compound & space group & theory & average volume per atom [Å^3/atom] \\
\hline
Sc4Ag2NiAl & R-3m & SevenNet-0 (machine-learned potential) & 19 \\